Simulation summary

Formula & Space group & Theory & Result \\
\hline
ZrV2S4 & Cm & OFR2 & density of electronic states g(E) within roughly 0.2 eV on either side of the Fermi level 0.350 states/eV per atom; highest spin magnetic moment among all atomic sites 2.157 Bohr magnetons \\
SrNiGa6 & P4/mmm & HSE06 & density of electronic states g(E) within roughly 0.2 eV on either side of the Fermi level 0.216 states/eV per atom \\